Calculated properties

compound	symmetry	theory	largest lasting moment of a d shell in the paramagnet [μB]	largest instantaneous moment of a d shell [μB]	mass enhancement of the quasiparticles
NiLa	Cmcm, #63	PBEsol+DMFT	0.038	1.008	1.131